SiOCH model surface of methylated a-SiO₂ (2.8 Si-CH₃/nm², 1.4 OH/nm²), reaction iPrOH → OiPr* + H* (by O-H scission, opening one of the surface's Si-O bonds; iPrOH = isopropanol), A = 1.45 nm², P = 10 Pa
functional: transition-state theory on rev-vdW-DF2//r²SCAN+rVV10
remark: this method missed its lab check on sticking probabilities; one patch of a glass that a learned potential made; the product can fall back, so it assumes a further step that takes 1 s; the slab may have a lower form; with estimated vibrations
log₁₀ of the net reaction rate per surface site (s⁻¹) at 150 °C, side reactions ignored: -13.5
log₁₀ of the net reaction rate per surface site (s⁻¹) at 250 °C, side reactions ignored: -13.7
log₁₀ of the net reaction rate per surface site (s⁻¹) at 350 °C, side reactions ignored: -13.8
log₁₀ of the net reaction rate per surface site (s⁻¹) at 450 °C, side reactions ignored: -13.8

amorphous Al₂O₃ with 7.2 OH/nm², reaction W(CO)6 → W(CO)5* + CO, A = 1.11 nm², P = 10 Pa
functional: transition-state theory on optB88-vdW//r²SCAN+rVV10
remark: r2SCAN+rVV10 missed its lab check on sticking probabilities; includes a surface proton's move; one patch of a glass that a learned potential made; other bonds change too; the slab has a lower form
log₁₀ of the net reaction rate per surface site (s⁻¹) at 150 °C, side reactions ignored: -6.1
log₁₀ of the net reaction rate per surface site (s⁻¹) at 250 °C, side reactions ignored: -5.1
log₁₀ of the net reaction rate per surface site (s⁻¹) at 350 °C, side reactions ignored: -4.3
log₁₀ of the net reaction rate per surface site (s⁻¹) at 450 °C, side reactions ignored: -3.8

amorphous HfO₂ with 6.7 OH/nm², reaction Si(nBu)(OH)3 → Si(nBu)(OH)2* + OH* (Si(nBu)(OH)3 = butyltrihydroxysilane), A = 1.19 nm², P = 10 Pa
functional: transition-state theory on optB88-vdW//r²SCAN+rVV10
remark: r2SCAN+rVV10 missed its lab check on sticking probabilities; one patch of a glass that a learned potential made; other bonds change too; the product can fall back, so it assumes a further step that takes 1 s; with estimated vibrations
log₁₀ of the net reaction rate per surface site (s⁻¹) at 150 °C, side reactions ignored: -8.9
log₁₀ of the net reaction rate per surface site (s⁻¹) at 250 °C, side reactions ignored: -7.3
log₁₀ of the net reaction rate per surface site (s⁻¹) at 350 °C, side reactions ignored: -7.5
log₁₀ of the net reaction rate per surface site (s⁻¹) at 450 °C, side reactions ignored: -8.7

clean Cu(111), reaction [C4H9S]* + SiH3(NiPr2) → NiPr2* + [C4H9S]SiH3 (SiH3(NiPr2) = (diisopropylamino)silane) at a full inhibitor layer of butanethiol (bound by BuSH → C4H9S* + ½ H2; 6.1 per nm²), less one molecule per cell,, A = 1.48 nm², P = 10 Pa
functional: transition-state theory on optB88-vdW//r²SCAN+rVV10
remark: not checked against measurements; a surface atom is drawn up, over an unknown barrier; from a constrained structure, not a true saddle; the final products' energy is unknown; with estimated vibrations
log₁₀ of the net reaction rate per surface site (s⁻¹) at 150 °C, side reactions ignored: -32.7
log₁₀ of the net reaction rate per surface site (s⁻¹) at 250 °C, side reactions ignored: -26.7
log₁₀ of the net reaction rate per surface site (s⁻¹) at 350 °C, side reactions ignored: -22.6

bare TiN(100), reaction WF6 → WF5* + F* at a full inhibitor layer of butanethiol (bound by BuSH → C4H9S* + ½ H2; 5.6 per nm²), 1.78 nm² cell, gas at 10 Pa
functional: transition-state theory on r²SCAN+rVV10
remark: not checked against measurements; an unconfirmed saddle; its electronic state is in doubt; other bonds change too; the inhibitors move aside, over an unknown barrier; the product can fall back, so it assumes a further step that takes 1 s; the reference layer relaxed to a lower form; with estimated vibrations
log₁₀ of the net reaction rate per surface site (s⁻¹) at 250 °C, side reactions ignored: -10.8
log₁₀ of the net reaction rate per surface site (s⁻¹) at 400 °C, side reactions ignored: -9.6
log₁₀ of the net reaction rate per surface site (s⁻¹) at 550 °C, side reactions ignored: -10.2

clean W(110), reaction SiH(NMe2)3 → Si(NMe2)3* + H* (SiH(NMe2)3 = tris(dimethylamino)silane) at a full inhibitor layer of aniline (bound by aniline → C6H6N* + ½ H2; 2.0 per nm²), less one molecule per cell,, A = 1.48 nm², P = 10 Pa
functional: transition-state theory on rev-vdW-DF2//r²SCAN+rVV10
remark: not checked against measurements; from a constrained structure, not a true saddle; with estimated vibrations
log₁₀ of the net reaction rate per surface site (s⁻¹) at 150 °C, side reactions ignored: 4.3
log₁₀ of the net reaction rate per surface site (s⁻¹) at 250 °C, side reactions ignored: 4.3
log₁₀ of the net reaction rate per surface site (s⁻¹) at 350 °C, side reactions ignored: 4.2

amorphous Si3N4 with 4.3 NH2 and 4.3 NH per nm², reaction Ru(tmm)(CO)3 → Ru(tmm)(CO)2* + CO (Ru(tmm)(CO)3 = tricarbonyl(trimethylenemethane)ruthenium) at a full inhibitor layer of acetic acid (bound by AcOH + NH2* → C2H3O2* + NH3; 4.3 per nm²), less one molecule per cell,, 1.16 nm² cell, gas at 10 Pa
functional: transition-state theory on optB88-vdW//r²SCAN+rVV10
remark: not checked against measurements; its edge-sharing tetrahedra may be unusually reactive; one patch of a glass that a learned potential made; the slab has a lower form; with estimated vibrations
log₁₀ of the net reaction rate per surface site (s⁻¹) at 150 °C, side reactions ignored: -10.0
log₁₀ of the net reaction rate per surface site (s⁻¹) at 250 °C, side reactions ignored: -8.2
log₁₀ of the net reaction rate per surface site (s⁻¹) at 350 °C, side reactions ignored: -6.9

clean Ru(0001), reaction ethanedithiol → C2H5S2* + H* (by S-H scission; ethanedithiol = 1,2-ethanedithiol), A = 1.01 nm², P = 10 Pa
functional: transition-state theory on optB88-vdW//r²SCAN+rVV10
remark: r2SCAN+rVV10 missed its lab check on sticking probabilities; an upper limit; no saddle was found
log₁₀ of the net reaction rate per surface site (s⁻¹) at 150 °C, side reactions ignored: 4.4
log₁₀ of the net reaction rate per surface site (s⁻¹) at 250 °C, side reactions ignored: 4.4
log₁₀ of the net reaction rate per surface site (s⁻¹) at 350 °C, side reactions ignored: 4.3
log₁₀ of the net reaction rate per surface site (s⁻¹) at 450 °C, side reactions ignored: 4.3